DFT results

1. Al2 Hf1 O6 Zn1 in No. 164: PBE+D3(BJ) hole mass (harmonic mean over directions) 1.657 m_e
2. BaSrIn2As2 in Pm: r²SCAN (remark: doubtful: it includes the strain energy of another functional's geometry) energy of formation -0.9 eV/atom
3. Ba1 O6 Pb1 Sn2 in No. 38, ε_biax = +0.5% in the (001) plane: PET-OMAD-S+D3(BJ) (machine-learned potential) volume 14 Å³/atom
4. pyrite-type HAlO2, +1.6% uniaxial strain parallel to [001]: GGA-PBE mean electron mass 0.37 m_e